DFT results

r2SCAN, with faces that a learned potential relaxed and DFT didn't run on V4Si9 [C222] finished: E_f (5 nm NP, from slabs relaxed by MLIP, not DFT) = -0.142 eV atom⁻¹
r2SCAN+rVV10, with faces that a learned potential relaxed and DFT didn't run on LiCoP [P-62m], face: (0 0 1) finished: E_f (5 nm NP, from slabs relaxed by MLIP, not DFT) = -0.414 eV atom⁻¹
r2SCAN+rVV10, with faces that a learned potential relaxed and DFT didn't run on BaCu2O4 [P4/mnc] finished: E_f (5 nm NP, from slabs relaxed by MLIP, not DFT) = -1.316 eV atom⁻¹
PBEsol, with faces that a learned potential relaxed and DFT didn't run on 2H-copper aluminum oxide finished: E_f (5 nm NP, from slabs relaxed by MLIP, not DFT) = -1.983 eV atom⁻¹
r2SCAN+rVV10, with faces that a learned potential relaxed and DFT didn't run on Ba2Ca3Bi3 [P6_3/mcm], face: (0 0 1) finished: E_f (5 nm NP, from slabs relaxed by MLIP, not DFT) = -0.866 eV atom⁻¹
r2SCAN+rVV10, with faces that a learned potential relaxed and DFT didn't run on RbSc4B6O2 [R-3m] finished: E_f (5 nm NP, from slabs relaxed by MLIP, not DFT) = -1.404 eV atom⁻¹
r2SCAN, with faces that a learned potential relaxed and DFT didn't run on Ti4GeBi2 [I4/mcm] finished: E_f (5 nm NP, from slabs relaxed by MLIP, not DFT) = -0.215 eV atom⁻¹
r2SCAN+rVV10, with faces that a learned potential relaxed and DFT didn't run on Cs2ZnTe2 [Ibam] finished: E_f (5 nm NP, from slabs relaxed by MLIP, not DFT) = -1.000 eV atom⁻¹
r2SCAN, with faces that a learned potential relaxed and DFT didn't run on KTlLa4O4Te3 [Cmmm] finished: E_f (5 nm NP, from slabs relaxed by MLIP, not DFT) = -2.579 eV atom⁻¹
r2SCAN, with faces that a learned potential relaxed and DFT didn't run on Hf5BN3 [P3m1], face: (1 0 4) finished: E_f (5 nm NP, from slabs relaxed by MLIP, not DFT) = -1.226 eV atom⁻¹
r2SCAN+rVV10, with faces that a learned potential relaxed and DFT didn't run on MgSb6 [P-31m] finished: E_f (5 nm NP, from slabs relaxed by MLIP, not DFT) = 0.138 eV atom⁻¹
r2SCAN+rVV10, with faces that a learned potential relaxed and DFT didn't run on BaPdCu [Imma] finished: E_f (5 nm NP, from slabs relaxed by MLIP, not DFT) = -0.160 eV atom⁻¹